compound; symmetry; system; theory; result
ScRhCoSi₂; C2, monoclinic; -1% uniaxial strain along [100]; PET-OMat-S (machine-learned potential); mean atomic volume 14.6 Å³/atom
NaHg₂GaS₄; I4̄2m, tetragonal; +1.5% biaxial strain in the (001) plane; hybrid DFT (HSE06); theoretical E_gap 1.65 eV
MoIrCo₅Al; Amm2, orthorhombic; -1.5% biaxial strain in the (100) plane, other dimensions held; HSEsol; theoretical E_gap 0.00 eV
Zr₈C₄S; P4̄m2, tetragonal; -; SevenNet-l3i5 (machine-learned potential); formation enthalpy -0.79 eV atom⁻¹